First-principles data

ScRhCl6 [C2] / r2SCAN+rVV10 / volume: 23.4 Å³/atom
Au4Zn3In [Pmma] / r²SCAN / nearest neighbours (Au–Zn): 2.72 Å / nearest neighbours (Au–In): 2.87 Å